At the PBEsol level, GaAsS4 (space group #82) (under 3 GPa pressure) shows a theoretical smallest direct gap of 1.760 eV.
According to r²SCAN, LiTiRuP (space group #216) has a theoretical smallest direct gap of 1.864 eV.
At the r2SCAN+D4 level, γ-Mg2SiO4 (+3% (110) biaxial strain, out-of-plane dimension fixed) shows a theoretical smallest direct gap of 5.314 eV. Measurements on unstrained Mg2SiO4 (forsterite, Pnma) find an optical gap of 7.5 eV (single crystal, onset of absorption, possibly excitonic, band gap may be higher, optical transmission).
According to HSE06, arsenopyrite-type FeAsTe (-2% [010] uniaxial strain) has a theoretical smallest direct gap of 1.666 eV, an E_strain of 6.139 meV/atom and a uniaxial tensile stress (negative in compression) of -5.706 GPa.